Simulation summary

| crystal | symmetry | system | method | remark | electron work function [eV] |
|---|---|---|---|---|---|
| CuFeSb | - | thin film exposing the (11-20) face, ~8 Å thick | DFT-PBEsol | - | 4.47 |
| Ag2RhCl6 | R-3, rhombohedral | free-standing 2D crystal, 2-layer | BEEF-vdW | - | 7.08 |
| Y3CuAl5 | - | thin film exposing the (10-10) face, thickness: approx. 12 Å, indexing: ordered cell, substitution: Lu for outermost Y | DFT-PBEsol | - | 3.60 |
| SrAg2Te2 | I4/mmm, tetragonal | (100) surface, 6.3 Å thick film | DFT-r2SCAN | - | 3.82 |
| Sc3In2Te6 | C2/m, monoclinic | (010) surface, 12.3 Å thick film | DFT (LDA) | - | 5.10 |
| Au3Ag | I4/mmm, tetragonal | (100) surface, 6.1 Å thick film | DFT-PBEsol | - | 5.02 |
| FeAs4 | C2/m, monoclinic | (001) surface, 13.9 Å thick film | DFT-HSE06 | - | 4.90 |
| Sc5Ir4In | P4/mmm, tetragonal | (101) surface, 9.2 Å thick film | DFT-PBEsol | - | 3.67 |
| Ga | - | thin film exposing the (010) face, about 12 Å thick, with indium in place of the outermost gallium | DFT-PBEsol | doubtful | 3.98 |
| Ti3Ir | Fm-3m, cubic | (110) surface, 4.4 Å thick film | DFT-r2SCAN | - | 4.13 |
| TaWCo4 | P63mc, hexagonal | (10-10) surface, 4.0 Å thick film | DFT-PBEsol | - | 4.27 |
| PtHg | - | thin film exposing the (110) face, ~8 Å thick | WC | - | 4.88 |
| Hf2ZrTiN4 | R-3m, rhombohedral | (11-20) surface, 4.7 Å thick film | DFT-HSE06 | - | 3.20 |
| Mg3Ag3Zn2 | Immm, orthorhombic | (100) surface, 6.7 Å thick film | DFT-r2SCAN | - | 3.40 |
| Ag4CuIn | Amm2 | (010) surface, 7.4 Å film | DFT-PBEsol | - | 4.21 |
| Cu2In | Cmcm, orthorhombic | (001) surface, 6.4 Å thick film | DFT-r2SCAN | - | 4.43 |